DFT results

Within HSE, VO2 (No. 2) is found to have a computed energy band gap of 2.20 eV. As measured, VO2 (phase not stated) has a band gap of 0.6 eV (approximate value). Within r²SCAN, Ti4MnIr3 (I4/mmm) is found to have a 3d orbital population per Ti atom (occupied states) of 2.8, a DOS-weighted average of E − EF over occupied Ti 3d states of -3.07 eV, a 3d orbital population per Mn atom (occupied states) of 6.0, a DOS-weighted average of E − EF over occupied Mn 3d states of -1.85 eV, a 5d orbital population per Ir atom (occupied states) of 7.9 and a DOS-weighted average of E − EF over occupied Ir 5d states of -4.09 eV. MgFe4Rh5 (No. 123) was studied in r²SCAN, where its 400–700 nm absorption cross section per volume of a sphere in water in the small-particle limit equals 9.8 μm²/μm³ and its 700–1350 nm absorption cross section per volume of a sphere in water in the small-particle limit equals 4.0 μm²/μm³. Ac3Ga5SnO14 (No. 150) was studied in r²SCAN, where its basal-plane hole effective mass equals 3.2 mₑ and its mh* along c equals 8.1 mₑ. TaFeNiAl (No. 216) was studied in r²SCAN, where its density of states at the Fermi level with spin-orbit coupling equals 0.21 per eV per atom and its atomization energy per atom with SOC equals 5.44 eV/atom. Within r²SCAN, Na3Sr2TaS6 (No. 12) is found to have a CB effective mass me* at 18° from the a* direction of 1.1 mₑ, a me* at 18° from c of 1.2 mₑ and an electron effective mass along the b axis of 1.2 mₑ. Mg6Zn5Sn (No. 71) was studied in r²SCAN, where its interband ε2 at 0.5 eV equals 143, its interband ε2 at 0.75 eV equals 45, its interband ε2 at 1 eV equals 24, its interband ε2 at 1.25 eV equals 18, its interband ε2 at 1.5 eV equals 18 and its interband ε2 at 2 eV equals 22. Pd4Zn8In (No. 25) was studied in r²SCAN, where its 4d orbital population per Pd atom (occupied states) equals 9.5, its DOS-weighted average of E − EF over occupied Pd 4d states equals -3.40 eV, its 3d orbital population per Zn atom (occupied states) equals 10, its DOS-weighted average of E − EF over occupied Zn 3d states equals -7.73 eV, its 5s orbital population per In atom (occupied states) equals 1.3 and its DOS-weighted average of E − EF over occupied In 5s states equals -5.97 eV. Within r²SCAN, HfIr2 (No. 12) is found to have a reflectivity at 450 nm of 54 %, a reflectivity at 550 nm of 52 %, a reflectivity at 633 nm of 51 % and a reflectivity at 650 nm of 52 %. KGdCuS3 (No. 63) was studied in HSE, where its computed lowest direct bandgap equals 0.86 eV. Within r²SCAN, Sc5PdGa2 (No. 140) is found to have a formation enthalpy of -0.59 eV/atom. MgIn12Ga7 (No. 148) was studied in r²SCAN, where its N_5s(EF) of In in states/(eV·In atom) equals 0.099, its N_5p(EF) of In in states/(eV·In atom) equals 0.30, its N_4s(EF) of Ga in states/(eV·Ga atom) equals 0.075 and its N_4p(EF) of Ga in states/(eV·Ga atom) equals 0.35. Within r²SCAN, Sc2Mg2Cu2AgZn (No. 115) is found to have an interband ε2 at 3 eV of 11 and an interband ε2 at 5 eV of 9.3. Zr4C2BiSb (No. 187) was studied in r²SCAN, where its 400–700 nm absorption cross section per volume of a sphere in water in the small-particle limit equals 17 μm²/μm³ and its 700–1350 nm absorption cross section per volume of a sphere in water in the small-particle limit equals 5.6 μm²/μm³. Y4Ni3Au (No. 25) was studied in r²SCAN, where its interband ε2 at 3 eV equals 10 and its interband ε2 at 5 eV equals 4.6. Mo3Al2GeSi3 (No. 5) was studied in r²SCAN, where its resistivity × MFP, worst axis equals 30.8 ×10⁻¹⁶ Ω m². MgTiRuRh (No. 216) was studied in r²SCAN, where its reflectivity at 450 nm equals 53 %, its reflectivity at 550 nm equals 51 %, its reflectivity at 633 nm equals 47 % and its reflectivity at 650 nm equals 48 %. Ca3Zn4Sn2 (No. 12) was studied in r²SCAN, where its density of states at the Fermi level with spin-orbit coupling equals 0.30 per eV per atom. Within r2SCAN+rVV10, Sr2Sc2Bi2P (No. 139) is found to have a DOS at the Fermi level of 0.70 per eV per atom. Rb7Fe2O8 (No. 14) was studied in r2SCAN+U, where its V/N equals 20.3 A^3/atom. Within r2SCAN+U, Li3MnSb4O12 (No. 1) is found to have a density of states at the Fermi level with spin-orbit coupling of 0.07 per eV per atom. Within r²SCAN, NiAs (No. 187) is found to have a reflectivity at 450 nm of 42 %, a reflectivity at 550 nm of 57 %, a reflectivity at 633 nm of 63 % and a reflectivity at 650 nm of 64 %. LaPdGa2Si (No. 44) was studied in r²SCAN, where its K0 equals 102 GPa. Within r2SCAN+rVV10, RbYAuTe3 (No. 63) is found to have a L* value of 52, a CIE 1976 a* coordinate of -2, a b* coordinate in CIELAB colour space of -13 and a CIELAB chroma C* of 13.